Computed values

Mn-Fe-Ni compound Mn4FeNi5 (C2/m)
functional: HISS
electronic density of states near the Fermi level (within about 0.4 eV): 0.105 states/eV per atom
spin polarization P close to the Fermi level: 99.02 %
maximum local spin moment: 4.051 μ_B

Ra2YOsO6 (Fm-3m), Ba substituting for Ra, 1 in 8
functional: MS0
remark: not the ground state; doubtful: it includes the strain energy of another functional's geometry
substitution energy: -0.39 eV

Bi3Te2Se2 (C2/m), (110) surface, 8.3 Å film
functional: PBEsol
electron work function: 4.39 eV

RbNaMgO2 (rubidium sodium magnesium oxide), (001)-oriented slab, about 9 Å thick (on the ordered crystal's own axes), with Cs for the outermost Rb
functional: HSE06
calculated VBM–CBM gap: 2.69 eV

MoPd2 (I4/mmm)
functional: optPBE-vdW
electronic density of states near the Fermi level (within about 0.4 eV): 0.757 states/eV per atom

W3SnS4Se4 (Pm), Cl substituting for S (site 1 of 4), 1 in 8
functional: GFN1-xTB (tight binding)
electronic density of states near the Fermi level (within about 0.4 eV): 0.283 states/eV per atom

W-Pt compound WPt5 (R32)
functional: r2SCAN
atomic volume: 15.2 Å³ per atom

Ir-Pt-Al compound IrPt2Al4 (C2/m)
functional: LDA
electronic density of states near the Fermi level (within about 0.4 eV): 0.153 states/eV per atom

ClHSc (R-3m), freestanding sheet, 1 layer
functional: r2SCAN+D3(BJ)
electronic density of states near the Fermi level (within about 0.2 eV): 0.198 states/eV per atom

A15 AuTi3, Li(Ti) defect, 1 in 24
functional: r2SCAN+rVV10
remark: doubtful: it includes the strain energy of another functional's geometry
substitution energy: 1.53 eV

1T-Te2Zr, Lu(Zr) defect, 1 in 9
functional: OFR2
electronic density of states near the Fermi level (within about 0.4 eV): 0.241 states/eV per atom

In2Al2PSb3 (Pm), Si substituting for Sb (site 1 of 3), 1 in 12
functional: PBEsol
calculated HOMO-LUMO energy gap ΔE_HL: 0.000 eV

LaCu5 (F-43m), neutral Cu vacancy (16-fold site), 24-atom cell
functional: LDA
electronic density of states near the Fermi level (within about 0.4 eV): 0.460 states/eV per atom

VMoSb4 (vanadium molybdenum antimonide) (Cm)
functional: HSE06
electronic density of states near the Fermi level (within about 0.4 eV): 0.311 states/eV per atom

CuAl2-type AgIn2, Ca(In) defect, 1 in 16
functional: r2SCAN+SOC
substitution energy: -1.28 eV

Ba-Rh-Pt-Ag compound Ba8RhPtAg2 (P2/m), V(Ag)^{0} defect, 24-atom cell, from the pure elements
functional: HSE06
remark: doubtful: it includes the strain energy of another functional's geometry
formation enthalpy: 0.24 eV

Mn6B2Si (Immm), neutral Si vacancy (12-fold site), 36-atom cell, from the pure elements
functional: PBEsol
remark: doubtful: the cells may be in different spin or electronic states, so their differences needn't come from the stated change
formation enthalpy: 3.34 eV

YScGe2 (yttrium scandium germanide) (Pmc21), (010)-oriented surface, 11.1 Å film
functional: SOGGA
electronic density of states near the Fermi level (within about 0.2 eV): 0.750 states/eV per atom

MgCo2P2 (magnesium cobalt phosphide) (I4/mmm), Fe(Co) defect, 1 in 10
functional: LDA
electronic density of states near the Fermi level (within about 0.4 eV): 0.541 states/eV per atom

SrCaO4 (strontium calcium oxide) (C2), La(Ca) defect, 1 in 9
functional: PBEsol
total magnetic moment per cell: 1 μ_B
maximum local spin moment: 0.462 μ_B

AlCo2Fe2GaMn2 (P-4m2)
functional: PBEsol
cell length a: 3.970 Å
unit cell dimension c: 5.625 Å

La-Pt-Ni-Pd compound LaPtNi3Pd (Imma)
functional: MACE-MPA-0 (machine-learned potential)
remark: doubtful: the cell and its end members may not have kept one structure
ΔH_mix relative to LaPtPd4 (Cmmm) and LaPtNi4 (Cmmm): 19.29 meV per atom

Be2CuGaTe4 (I-42m), In substituting for Ga, 1 in 4
functional: PBEsol+D3(BJ)
calculated widest gap in the density of states around E_F: 0.830 eV
calculated HOMO-LUMO energy gap ΔE_HL: 0.830 eV

Mg-Au-Zn compound Mg3Au4Zn (P4/mmm), (110)-oriented surface, 9.2 Å film
functional: vdW-DF2
electronic density of states near the Fermi level (within about 0.2 eV): 0.347 states/eV per atom